Simulation summary

AFQMC run on alpha-CdSO₄, at the r²SCAN equilibrium geometry finished: atomization energy per atom = 4.05 eV/atom
r2SCAN+rVV10 run on Ba₃Ta₂Se₉ in P2₁/c finished: atomization energy per atom = 4.92 eV/atom
r²SCAN run on SrCu2O2 in I41/amd finished: atomization energy per atom = 4.57 eV/atom
r2SCAN+rVV10 run on NbI₅ in P1̄ finished: atomization energy per atom = 2.87 eV/atom
r2SCAN+rVV10 run on Ba₃InS₄Cl in I4/mcm finished: atomization energy per atom = 4.69 eV/atom
r²SCAN run on braunite (Mn₇SiO₁₂) finished: atomization energy per atom = 5.30 eV/atom
r2SCAN+rVV10 run on Cs₂HfF₆ in P3̄m1 finished: atomization energy per atom = 5.27 eV/atom
r²SCAN run on lacunar spinel GaMo₄S₈ in F4̄3m finished: atomization energy per atom = 4.69 eV/atom
r²SCAN run on C15 NbCo₂ finished: atomization energy per atom = 5.34 eV/atom
r2SCAN+rVV10 run on Mg7Si4O14(OH)2 in C2 finished: atomization energy per atom = 5.73 eV/atom
r²SCAN run on CaMn2O4 in Pbcm finished: atomization energy per atom = 5.33 eV/atom
r2SCAN+rVV10 run on γ′-Ni₃Al finished: atomization energy per atom = 5.04 eV/atom [measured: cohesive energy = 4.62 eV per atom (L1_2)]
r²SCAN run on stibnite Sb2S3 in Pnma finished: atomization energy per atom = 3.08 eV/atom [measured: cohesive energy = 3.12 eV per atom (heats of formation)]
r²SCAN run on Na₂In₂GeS₆ in Cc finished: atomization energy per atom = 3.51 eV/atom
r²SCAN run on orthorhombic perovskite AgNbO₃ in Pbcm finished: atomization energy per atom = 5.63 eV/atom
AFQMC run on trigonal SbI₃, geometry optimized at the r²SCAN+rVV10 level finished: atomization energy per atom = 2.13 eV/atom [measured: cohesive energy = 1.73 eV per atom (heats of formation)]
r²SCAN run on corundum-type Ti₂O₃ finished: atomization energy per atom = 6.74 eV/atom [measured: cohesive energy = 6.641 eV per atom (heats of formation)]
r²SCAN run on Pb₅S₂I₆ in C2/m finished: atomization energy per atom = 2.84 eV/atom
r²SCAN run on Rb₄Ge(P₂S₆)₂ in C2/c finished: atomization energy per atom = 3.47 eV/atom
r²SCAN run on Bi₆Cu₃S₁₀I in Pnma finished: atomization energy per atom = 3.20 eV/atom
r2SCAN+rVV10 run on monoclinic MoO₂ in P2₁/c finished: atomization energy per atom = 6.06 eV/atom [measured: cohesive energy = 6 eV per atom (heat of atomization of crystalline solid)]
diffusion Monte Carlo run on rhombohedral GaF₃, at the r²SCAN equilibrium geometry finished: atomization energy per atom = 4.48 eV/atom [measured: cohesive energy = 4.35 eV per atom (heats of formation)]
RPA run on ottemannite Sn₂S₃, geometry optimized at the r²SCAN+rVV10 level finished: atomization energy per atom = 3.50 eV/atom
r2SCAN+rVV10 run on Cr3Si in Pm-3n finished: atomization energy per atom = 4.20 eV/atom
r²SCAN run on perovskite BaSnO₃ finished: atomization energy per atom = 5.20 eV/atom
RPA run on cattierite (CoS₂), at the r²SCAN equilibrium geometry finished: atomization energy per atom = 3.63 eV/atom
r²SCAN run on TlBiTe₂ in R3̄m finished: atomization energy per atom = 2.58 eV/atom
r2SCAN+rVV10 run on Sr₃Ga₃TaSi₂O₁₄ in P321 finished: atomization energy per atom = 6.14 eV/atom
r²SCAN run on hexagonal close-packed Zn finished: atomization energy per atom = 1.47 eV/atom [measured: cohesive energy = 1.35 eV per atom (hcp, 0 K)]
r2SCAN+rVV10 run on BiNbO4 in Pnna finished: atomization energy per atom = 5.81 eV/atom
r2SCAN+rVV10 run on Sc5Ge3 in P63/mcm finished: atomization energy per atom = 5.10 eV/atom
r2SCAN+rVV10 run on 211 MAX phase Ti₂AlC finished: atomization energy per atom = 6.12 eV/atom